Computed values

[PBEsol on HSE06 geometries] α-Al2O3 (R-3c, no. 167), Al-site Si adjacent to Al-site Zr, charge +1, spin 1/2, about C1 symmetry, nucleus: Zr with 6 O at 1.99 to 2.19 Å, part of the defect and with the most spin (remark: this charge is never the stable one): net spin within the atom's Voronoi cell = 0.641 electrons
[HSE06 hybrid DFT] interstitial O near the interfaces of the Hf0.5Zr0.5O2/SiO2/Si(001) structure, within the amorphous SiO2 layer, 0.9 Å from its boundary with the upper (001) face of Si (interface 1), q = +1: bound to 2 Si, q = -2: bound to 2 Si (remark: one site in one model; the defect moves or rebonds away from this site; its depth differs with its charge): spin-only total magnetic moment of the supercell, charge state -2 = 0.00 μB, nearest-neighbor distance of the O atom, to Si, charge state -2 = 1.585 angstrom, net atomic charge on the O atom from IAO population analysis, charge state -2 = -0.92 e
[ωB97M-V/SMD//B3LYP-D4] aqueous cleavage of the B-O bond of BF2-OSi(OH)3 (a cluster model of borosilicate glass) by HO2⁻ (keeping its O-O bond), 3 extra explicit H2O, [etchant] = 1 M, associative pathway (remark: this method missed its lab check; no saddle was found, so a constrained structure stands in for it): ΔE_elec of TS1 (B–O formation, 2 H transfers) vs. separated reactants = -83.2 kJ mol⁻¹, TS3 electronic energy (B-O bond breaks, vs. free reactants) = -67.2 kJ mol⁻¹
[ωB97M-V/SMD//B3LYP-D4 with no outer waters] equilibrium in water between reactants [WO2(C3H2O4)(OH)(H2O)]⁻ + C3H4O4 and products [WO2(C3H3O4)2(OH)]⁻ + H2O, ligand, in any protonation state: malonate (remark: not checked against measurements, and ωB97M-V/SMD's mean absolute error on binding constants is 9.3 log units): log10 equilibrium constant (25 °C) = -1.1, standard reaction Gibbs energy at 25 °C = 6.5 kJ mol⁻¹
[HSE06 hybrid DFT] monoclinic Ga2O3, O-site C adjacent to the O vacancy, 3-fold Ga-coordinated O site (mean distance 1.91 Å) and 4-fold Ga-coordinated O site (mean distance 2.01 Å), total magnetic moment 0 μB for q = +2 and 1 μB for q = +1, metastable configuration for q = +2 (remark: one charge is never the lowest (negative U); the host also self-traps holes; such barriers missed their lab check, and real ones can be far lower): classical hole trapping barrier from configuration-coordinate potential energy curves, defect charge +1 before capture = 0.22 eV, nonradiative hole capture barrier in the Marcus approximation, charge state +1 before capture = 0.19 eV
[rev-vdW-DF2 on r²SCAN+rVV10 geometries] one HCl molecule on free-standing monolayer h-BN with a triangular 16-atom hole (ten B and six N) whose 12 rim atoms are replaced by O, relaxed defect has inequivalent sides, one taken as the top (remark: r2SCAN+rVV10 missed its lab check on the few such cases measured; partly strain, at r2SCAN+rVV10's lattice constant; only a gas that has settled in a well meets a barrier): energy at the translocation transition state relative to the isolated gas species and membrane = -0.203 eV
[r²SCAN+rVV10 + harmonic transition-state theory on rescaled r²SCAN geometries and vibrations] TaN (P-62m), Br migration by the interstitial mechanism, at rest Br takes a site of N and pushes that atom out, in the fastest direction, along [001], under 1 bar each of HBr and H2, as if the solution stayed dilute and no compound formed (remark: not checked against measurements; the small cell strains the interstitial, raising its energy; the small cell strains the saddle, raising its energy; one saddle of the network is mostly a move of host atoms, with an assumed prefactor; a lower path may have been missed): base-10 logarithm of the permeability in atoms per meter per second at 100 °C = -162.0, base-10 logarithm of the permeability in atoms per meter per second at 400 °C = -82.2, base-10 logarithm of the permeability in atoms per meter per second at 800 °C = -45.2
[r²SCAN+rVV10] tetragonal (P42/nmc) HfO2 with Lu on 6.25% of the cation sites and compensating vacancies on 1.56% of the O sites, clamped to the polar phase's (001) plane at -2% biaxial strain, in its own lowest orientation, one quasi-random Hf30Lu2O63 cell: effective coordination number around Lu = 7.7, average first-shell bond length of Lu = 2.268 angstrom, effective coordination number around Hf = 6.8, average first-shell bond length of Hf = 2.132 angstrom, effective coordination number around O = 3.5, average first-shell bond length of O = 2.140 angstrom
[rev-vdW-DF2] unmodified platinum (111), ordered monolayer of the thiol C10H5F17S (R-SH → RS* + ½ H2, R = 1H,1H,2H,2H-perfluorodecyl) (remark: not checked against measurements; a small difference, which magnifies errors): ΔE_rxn per additional molecule for a coverage change from 2.50 to 3.00 nm⁻² (exothermic if negative) = -1.3 eV, ΔE_rxn per additional molecule for a coverage change from 3.00 to 3.75 nm⁻² (exothermic if negative) = -2.0 eV
[HSE06 hybrid DFT] fluorite CaF2, Ni interstitial migration, path: the lowest for long-range travel, charge +2 (remark: not checked against measurements): activation energy for migration = 2.05 eV
[rev-vdW-DF2] hydrogen loss from adsorbed CH3CH2CHC (CH3CH2CHC* → CH3CHCHC* + H*) on the Mo/Si-terminated (110) slab of tetragonal MoSi2 (remark: this method missed its lab check): barrier height from the adsorbed reactant to the transition state = 0.61 eV
[r²SCAN+rVV10] rhenium cluster (n = 2) on a monolayer MoS2 support, energetically best mounded or standing shape: d_min(Re-Re) in the cluster = 2.18 angstrom, d_min(S_surf) = 2.31 angstrom, cluster charge by Bader (QTAIM) partitioning = 0.61 e, ms of the cluster (Hirshfeld, net) = 2.2 μB, adhesion energy relative to the free cluster frozen in its supported geometry (positive = bound) = 3.09 eV
[r²SCAN+rVV10] β-Si3N4(0001) surface with 6.0 NH2/nm² and 6.0 NH/nm², reaction Al-N-H* + TaCl5 → Al-N-TaCl4* + HCl (next cycle's ligand exchange; following N-H* + AlMe3 → N-AlMe2* + CH4 and then N-AlMe2* + NH3 → N-AlMe(NH2)* + CH4 and then N-AlMe(NH2)* + NH3 → N-Al(NH2)2* + CH4; the grafted Al is bonded to one N and two NH2 of the surface), 1.50 nm² surface cell: E_HOMO (slab, vs. vacuum, before reaction) = -4.44 eV, slab ε_LUMO referenced to the vacuum level (before reaction) = -0.80 eV, slab HOMO energy vs. vacuum after reaction (any gas-phase product removed) = -5.74 eV, position of the reacted slab's lowest empty electronic state relative to E_vac after release of any product gas = -3.68 eV
[a collision-limit estimate on ωB97M-V//PBE0-D3(BJ)] gas-phase reaction Ga(SiCl3)Cl2 → GaCl2 + SiCl3 (remark: not checked against measurements): log10 k∞ (s⁻¹), upper bound, 400 °C = -2.4
[r²SCAN+rVV10] unsupported 6-cation-layer Hf0.5Zr0.5O2 (001) slab cleaved from the antipolar Pbca phase, indexed on a 10.0 × 5.2 × 5.1 Å cell, Hf and Zr in alternate planes, bare, doped with 1 Ti for Hf per 53 Å² cell, dopants in the outermost cation layer (remark: not checked against measurements): mean effective coordination number (ECoN) of Ti = 4.3, average length of the bonds formed by titanium = 1.889 angstrom, average Bader charge of Ti = 2.23 e, mean change in the vectors of bonds distant from the dopant sites = 0.00 angstrom
[binary-encounter-Bethe (BEB) theory on G0W0 levels//ωB97X-D3(BJ)] gaseous Ru(C6H6)2, name: bis(benzene)ruthenium (remark: not checked against measurements): total electron-impact ionization cross section Q_ion(50 eV) = 37.0 Å², total electron-impact ionization cross section Q_ion(70 eV) = 38.3 Å², total electron-impact ionization cross section Q_ion(100 eV) = 36.9 Å², total electron-impact ionization cross section Q_ion(200 eV) = 28.9 Å², total electron-impact ionization cross section Q_ion(500 eV) = 16.8 Å², total electron-impact ionization cross section Q_ion(1000 eV) = 10.2 Å²
[HSE06 on r²SCAN geometries] amorphous ternary oxide containing indium and gallium in a mole ratio of 3 to 1, O atom (bonded to 4 In at 2.09 to 2.41 Å), undefected host, quenched structure no. 8 (remark: such values missed their lab check; a learned potential made the glass; the sign means little, as η is near 1): ¹⁷O quadrupolar coupling constant C_Q = 3.18 MHz
[harmonic transition-state theory on rev-vdW-DF2] elementary step CH3CH(CH3)OH(ads) → CH3CH(CH2)OH(ads) + H(ads) on Mo(110) at a toluene precoverage of 1.1 nm⁻², 1.75 nm² surface supercell (remark: this method missed its lab check on clean surfaces' barriers; any barrier to entering the layer is left out; may be too fast, as any rise to the separated fragments isn't counted): decadic logarithm of the reactive sticking coefficient at 300 °C in the absence of blocking by the layer = -2.3
[r2SCAN meta-GGA] amorphous ternary oxide containing indium and zinc in a mole ratio of 1 to 2, O atom (bonded to 1 In and 3 Zn at 1.98 to 2.05 Å), undefected host, quenched structure no. 6 (remark: such values missed their lab check; a learned potential made the glass): ¹⁷O quadrupolar coupling constant C_Q = -2.08 MHz, asymmetry parameter η of the electric field gradient tensor = 0.87
[PBEsol on r²SCAN geometries] interstitial Ge atom in a-SiO2 with an OH:Si ratio of 1:6, charge state 0, averaged over cells (remark: not checked against measurements; the glass is a bond-switching model): migration barrier over 10 Å from the lowest-energy site = 2.74 eV
[DFT (PBEsol)] Ag(111) (clean), band of the rock of CH3 bonded to Si (mixed with the antisymmetric Si-C stretch of CH3 bonded to Si; the 2nd highest in wavenumber of 3 such; 2 modes per cell) at the reacting site after the step SiMe3(NMe2) → SiMe3* + NMe2*, 1.2 nm² supercell (remark: not checked against measurements; the product may have lower forms): IR intensity per cell with the field normal to the surface = 0.1 km/mol
[r2SCAN meta-GGA] BAs (F-43m), Si on B's site at the B core of the 30° Shockley partial, Burgers vector 1/6⟨112⟩, line along ⟨110⟩, glide plane (111), core structure: glide set, with its core atoms paired along the line, one defect per 13.5 Å of line: Si nearest-neighbour distance at the dislocation core (q = +1) = 2.04 angstrom, Löwdin atomic charge of Si at the dislocation core (defect charge state +1) = 0.39 e, distance of the lowest-energy site from the dislocation core centre, charge state +1 = 0.4 angstrom, excess Voronoi volume of its most stable site in the clean dislocation core, for charge state +1 = -8.0 %
[HSE06-D3(BJ)//r²SCAN+rVV10 with a ωB97M-V cluster correction] H/Ge(111) at a coverage of one H on every top-layer Ge atom, etch step (*Ge)SiBr3 → *GeBr + SiBr2(g) (SiBr2 leaving), 1.25 nm² supercell (remark: r2SCAN+rVV10 missed its lab check on desorption): net energy change of the reaction ending in isolated products = 1.98 eV, desorption energy of the gas-phase product = 0.49 eV
[r²SCAN molecular dynamics] bare W(110), one impact of a neutral 75 eV Ar atom, incident along the normal, on a line that passes 0.87 Å from W at the top and 0.84 Å from W 2.1 Å below the top, slab at 0 K, depths below the host's highest atom, negative above it (remark: one trajectory, not a mean): potential energy change at 113.4 fs = 30.60 eV, potential energy change at 700 fs = 10.76 eV
[r²SCAN-D4/SMD//B3LYP-D4 with no outer waters] aqueous conversion of [Sc(C2H4NO2)2(H2O)3]⁺ (capped octahedral, singlet, ligand bound by 2 amine N and 2 carboxyl O) to [Sc(C2H4NO2)(C2H5NO2)(OH)(H2O)2]⁺ (pentagonal bipyramidal, singlet, ligand bound by 1 amine N and 3 carboxyl O, protonated at amine N), balanced by liquid water; ligand, in any protonation state: glycinate (remark: not checked against measurements): standard Gibbs energy change (ΔG°, 25 °C) = -5.3 kJ mol⁻¹
[r2SCAN meta-GGA] amorphous ternary oxide containing indium and gallium in a mole ratio of 2 to 1, In atom (bonded to 6 O; 4.00 Å from the defect) at an O vacancy holding two H (charge 0; as two H on metals; the missing O was bonded to 4 In; nearest metals In at 2.2 Å, In at 2.2 Å, In at 2.3 Å, In at 2.4 Å and Ga at 3.7 Å) (remark: such values missed their lab check, which had only other elements; a learned potential made the glass): ¹¹⁵In NMR quadrupolar coupling parameter C_Q = -205 MHz, asymmetry parameter η of the electric field gradient tensor = 0.63
[r²SCAN+rVV10] adsorbed Al_6 cluster on the clean (001) surface of C54-type TiSi2, energetically best mounded or standing shape (remark: the thin slab distorts; the surface is metastable, as it has a lower form): d_min(Al-Al) in the cluster = 2.60 angstrom, d_min(Si_surf) = 2.45 angstrom, cluster charge by Bader (QTAIM) partitioning = 2.68 e, ms of the cluster (Hirshfeld, net) = 0.0 μB, adhesion energy relative to the free cluster frozen in its supported geometry (positive = bound) = 11.37 eV
[r²SCAN+rVV10] α-cristobalite SiO2(101) surface with 2.4 trimethylsiloxy and 2.4 OH groups per nm², band of the bend of OH bonded to Si (mixed with the rock of CH3 bonded to Si; 2 modes per cell) at the reacting site before the step O-H* + HfCl4 → O-HfCl3* + HCl, 1.6 nm² supercell (remark: one of several forms of this termination): share of the assigned vibration in the band = 56 %
[r²SCAN ΔSCF on r²SCAN+rVV10 geometries] bare NiAl(110) surface, C atom (in a molecule with no bond to the surface; bonded to 3 H and C) of intact adsorbed Pt(MeCp)Me3, θ = 1.08 nm⁻² (remark: its lab check passed, but had no case like this): BE(C 1s) relative to the Fermi edge with single-line experimental calibration = 284.86 eV
[r²SCAN on HSE06 geometries] C (Fd-3m, no. 227), substitutional B impurity adjacent to a substitutional Mg impurity, charge +1, spin 1, about C3v symmetry, nucleus: C with 4 C at 1.53 to 1.54 Å, 3.74 Å from the atom with the most spin, mean of 6 alike (remark: in a test radical the isotropic part was over 25% off the all-electron value): ¹³C Fermi contact term a = 2.57 MHz, dipolar ¹³C hyperfine coupling constant T (A∥ = a_iso + 2T) = 0.84 MHz
[RPBE//rev-vdW-DF2] the reaction AlI3* → AlI2* + I* on Al-terminated Al3Ti(110) precovered with 15.0 F per nm², 1.4 nm² cell (remark: the layer has a lower arrangement that the search missed; the surface itself rearranges; the layer rearranges into a higher form than its reference, and a lower one may exist; may include a further rebuilding of the surface; any barrier to entering the layer is left out; only an estimate, as no saddle converged): TS energy vs. gas-phase reactant = 1.34 eV
[CCSD(T)//ωB97X-D3(BJ)] protonolysis reaction SiHCl2I(g) + HI(g) → SiHClI2(g) + HCl(g) (remark: the same calculation in ωB97M-V missed its lab check on activation energies; its basis overbinds saddles with such heavy atoms, so the barrier is probably too low): Δ‡H at 298 K (singlet PES, referenced to separated reactants) = 166.6 kJ mol⁻¹